r2SCAN+rVV10 predicts that ZrO₂:Sn (Pca2₁, Sn on 6.25% of cation sites) (clamped to the polar phase's (111) plane at -2% biaxial strain, in its own lowest orientation, one quasi-random Zr30Sn2O64 cell) (remark: not checked against measurements) has a relative energy with respect to the ferroelectric Pca2_1 film of -0.4 meV per formula unit.
DFT-LDA gives N-substituted o-HfO₂ (Pca2₁, polar) with N on 3.12% of anion sites and compensating vacancies on 1.56% of O sites (clamped to the polar phase's (111) plane at 0% biaxial strain, in its own lowest orientation, Hf32O61N2 cell) (remark: not checked against measurements) a relative energy with respect to the ferroelectric Pca2_1 film of 0.0 meV per formula unit.